At the rev-vdW-DF2 level, the reaction Mo((CH3)3CN)(N(CH3)2)* → Mo((CH3)3CN)* + N(CH3)2* on Mo(321) shows a Mo–N distance in the transition state, breaking bond of 2.73 Å, a ν_imag of the transition state (magnitude, slab frozen) of 153 cm⁻¹, a transition-state net Bader charge of the adsorbate of -1.17 e and a zero-point vibrational energy correction to the forward reaction barrier of -0.03 eV.

At the rev-vdW-DF2 level, the reaction MoNCl4* → MoCl4* + N* on Mo/N-terminated β-Mo2N(001) (remark: the program warned about an electronic state; a much lower path may exist) shows a Mo–N distance in the transition state, breaking bond of 2.90 Å, a ν_imag of the transition state (magnitude, slab frozen) of 55 cm⁻¹, a transition-state net Bader charge of the adsorbate of -2.57 e and a zero-point vibrational energy correction to the forward reaction barrier of -0.02 eV.